Simulation summary

- free pair of neutral calcium and iodine atoms, lowest electronic state found, relative to the separated-atom limit: scalar-relativistic Hartree-Fock (remark: not checked against measurements) interaction energy (0.25 Å apart) 10860.4 eV, interaction energy (0.3 Å apart) 7069.0 eV, interaction energy (0.35 Å apart) 4772.8 eV, interaction energy (0.4 Å apart) 3360.7 eV, interaction energy (0.45 Å apart) 2453.7 eV, interaction energy (0.5 Å apart) 1842.1 eV
- monoclinic hafnium oxide, Co at an interstitial site, charge +3, spin 1, about Ci symmetry, nucleus: O with 1 Co at 1.82 Å and 3 Hf at 2.18 to 2.24 Å, 1.82 Å from the atom with the most spin, mean of 2 alike: DD-PBE0 on HSE06 geometries isotropic ¹⁷O hyperfine coupling a -3.60 MHz, axial ¹⁷O hyperfine coupling b (A∥ = a + 2b) -5.02 MHz, quadrupole coupling eQVzz/h of ¹⁷O -4.70 MHz, net spin on the atom (in its Voronoi cell) 0.021 electrons
- alpha-quartz silica (P3_221, trigonal), Li at an interstitial site adjacent to a substitutional C impurity at the Si site, charge 0, C1 symmetry, local vibrational mode: the 2nd highest of 3, mainly a stretch of O-C, in a phonon gap: r2SCAN meta-GGA share of the mode's kinetic energy (on the defect's C) 0.46, share of the mode's kinetic energy (on an O 1.41 Å from the defect's C) 0.23, share of the mode's kinetic energy (on an O 1.36 Å from the defect's C) 0.07, share of the mode's kinetic energy (on a nearby Si) 0.03, angle of the motion from the c axis (for the defect's C) 75 degrees
- reaction Ru(EtCp)(dmpd)* + O* → Ru(dmpd)* + cyclo[C(CH2CH3)(O)CHCHCHCH]* on Ru(0001) precovered with 7.5 O per nm², 1.59 nm² cell, dmpd: 2,4-dimethylpentadienyl: optB88-vdW//rev-vdW-DF2 (remark: the same calculation in rev-vdW-DF2 missed its lab check on clean surfaces' barriers; the path may rise further; only an estimate, as no saddle converged) activation barrier from the separately adsorbed reactants 2.45 eV
- the transition state of the gas-phase abstraction TaF5 + SiCl3 → TaF4 + SiCl3F, doublet path: ωB97X-D3(BJ) magnitude of the imaginary frequency 139 cm-1, Ta-Si distance (additional bond between the two reactants) 2.78 Å, Ta-Si Mayer bond order (additional bond between the two reactants) 0.41, total Hirshfeld charge on the first reactant's atoms -0.12 e, net spin population on the first reactant's atoms 0.46
- gaseous WCp2H, name: bis(cyclopentadienyl)hydridotungsten: ωB97M-V//ωB97X-D3(BJ) change in the cation's energy on relaxing from the neutral's geometry -0.19 eV, change in the anion's energy on relaxing from the neutral's geometry -0.06 eV
- V_O near the a-HfO2/a-InGa3Zn2O8 interface, 0.9 Å into the amorphous HfO2 from interface 2, total charge +2, reaction: H in the O vacancy + H on a nearby anion → the vacancy + H2: HSE06 + transition-state theory with a kT/h prefactor (remark: one path at one site in one model; not checked against measurements) log10 of the zero-point-corrected forward rate per second (at 125 °C) -6.9, log10 of the zero-point-corrected forward rate per second (at 400 °C) 1.4, log10 of the zero-point-corrected reverse rate per second (at 125 °C) 8.9, log10 of the zero-point-corrected reverse rate per second (at 400 °C) 10.8
- amorphous WO3 with 4.1 OH per nm² (a model of tungsten's native oxide), MoO2Cl2 adsorbed on a full inhibitor layer of bis(dimethylamino)dimethylsilane (bound by SiMe2(NMe2)2 + 2 H* → SiC4H13N* + C2H7N; 2.0 per nm²), 1.46 nm² cell: HSE06-D3(BJ)//r2SCAN+rVV10 (remark: not checked against measurements; one patch of a glass that a learned potential made; other bonds change too) molecular adsorption energy (negative if bound) -0.91 eV
- Mn-decorated Σ11 (113)[1-10] STGB of FCC Cu, substitutional (Cu replaced), solute loading 1.18 atoms per nm²: r2SCAN meta-GGA shortest Mn-Cu distance 2.57 Å, Bader charge of the Mn solute 0.73 e, expansion normal to the boundary, relative to the clean one 0.04 Å, magnetic moment of the Mn solute 3.98 μB
- amorphous oxide of In and Ga in the atomic ratio 1:1, O atom (neighbours Ga at 1.84 Å (which has 4 O), Ga at 1.85 Å (4 O), In at 2.12 Å (6 O)), melt-quench model no. 1, without defects, 1 eV smearing, energy calibration from the experimental ZnO peak position: r2SCAN with a full core hole (remark: such values missed their lab check; a learned potential made the glass) onset of the O K-edge absorption (where the cross-section reaches 0.25 Mb) 532.34 eV, centroid of the O K-edge absorption (over 528 to 548 eV) 539.00 eV, peak energy of the O K-edge absorption (1st of 3 peaks) 534.0 eV, peak energy of the O K-edge absorption (2nd of 3 peaks) 536.4 eV, peak energy of the O K-edge absorption (3rd of 3 peaks) 538.7 eV
- GaAs (F-43m), ordered alloy with Cd on 1 of 8 Ga sites, neutral Ga7CdAs8 cell of symmetry F-43m, in tension along [111], other stresses relaxed: r2SCAN meta-GGA transverse strain (along [1-10], at 1% tensile strain) -0.3 %, transverse strain (along [1-10], at 2.5% tensile strain) -0.6 %, transverse strain (along [1-10], at 5% tensile strain) -1.2 %, transverse strain (along [1-10], at 7.5% tensile strain) -1.6 %, transverse strain (along [1-10], at 10% tensile strain) -1.9 %, transverse strain (along [1-10], at 12.5% tensile strain) -2.1 %
- amorphous InGaZnO4 of low density (4.75 g/cm³), Ga atom (neighbours O at 1.85, 1.87 and 1.89 Å; H at 1.63 Å; nearest metal Ga at 2.81 Å; 1.63 Å from the defect) at an O vacancy holding one H (charge +1; as H on metal; the missing O was bonded to 1 Ga and 2 Zn; nearest metals Ga at 1.8 Å, Zn at 2.1 Å, Zn at 2.8 Å, In at 3.1 Å and Ga at 3.7 Å): r2SCAN meta-GGA (remark: such values missed their lab check; a learned potential made the glass; the sign means little, as η is near 1) quadrupole coupling C_Q of ⁷¹Ga 18.3 MHz, field-gradient asymmetry η 0.88